Computed values

crystal; space group; method; E_f [eV/atom]
GaNbTiHf; P4mm; DFT-PBEsol; -0.3